Computed values

orthorhombic Ga$_{2}$Y$_{2}$BN$_{5}$ (space group Imm2)
functional: DFT-PBEsol
lowest optical phonon frequency at Γ (imaginary shown as negative): -554.8 cm⁻¹

monoclinic Ta$_{5}$Cr (space group C2/m), -2% uniaxial strain along [001]
functional: DFT-PBEsol
lowest optical phonon frequency at Γ (imaginary shown as negative): 102.8 cm⁻¹

tetragonal Ru$_{2}$Pt (space group I4/mmm)
functional: DFT-PBEsol
basal-plane resistivity scaling figure of merit (ρ$_{0λ}$): 4.358 10⁻¹⁶ Ω m²
ρλ along the c-axis: 9.773 10⁻¹⁶ Ω m²

WCu (space group P4/mmm), on the lattice of WIr
functional: DFT-PBEsol
basal-plane resistivity scaling figure of merit (ρ$_{0λ}$): 6.708 10⁻¹⁶ Ω m²
ρλ along the c-axis: 10.16 10⁻¹⁶ Ω m²